Calculated properties

[PBE+U] orthorhombic Ni7ZnO8 (nickel zinc oxide) (Amm2): lattice constant a = 4.210 Å, lattice constant b = 7.159 Å, lattice constant c = 11.82 Å
[r2SCAN meta-GGA] D019 Ti3Ga (remark: doubtful): density of states within about 0.2 eV of the Fermi level = 0.648 states/eV per atom
[PBE0] rhombohedral ordered In0.6Ga0.2Al0.2N (R3m): theoretical band gap = 1.9 eV
[WC] NiO (Fm-3m): density of states within about 0.2 eV of the Fermi level = 0.649 states/eV per atom, mean Fermi velocity = 3.053 10⁵ m/s, spin polarisation near the Fermi level = 1.69 %, largest spin moment on one atom = 1.383 μB [observed: ordered moment 1.8 μB (rock salt, for Ni, approximate)]